At the r²SCAN+rVV10 level, Zn$_2$Ru$_5$Te$_{12}$ (No. 31) shows a volume per atom of 24 A^3/atom. According to HSE06, Zr3TiO8 (I-42m) has an ε$_s$ of 37. According to r²SCAN+rVV10, the (0 0 1) facet of InGeTe$_2$ (No. 14) (remark: perhaps lowered by a distortion) has a surface energy per unit area of 0.2 J m⁻². At the r²SCAN level, MgTa$_3$B$_8$ (No. 191) shows a modulus of rigidity (G) of 227 GPa and an E-modulus of 535 GPa. At the r²SCAN level, Zn$_2$AuInTe$_4$ (No. 82) shows a net magnetic moment μ of 0.0 Bohr magnetons per atom. According to r²SCAN, Zn$_2$GeAs$_5$ (No. 121) has a ΔE$_f$ of -0.1 eV/atom. According to r²SCAN, the (010) surface of K2GeH2 (P-1) has a vacuum work function of 2.1 eV. At the Meep, on r²SCAN+U level, Nb$_7$V$_2$O$_{10}$ (No. 123) shows an extinction ratio of the wire grid at 365 nm of 21.6 dB and a wire-grid transmittance T at λ = 365 nm of 65 %.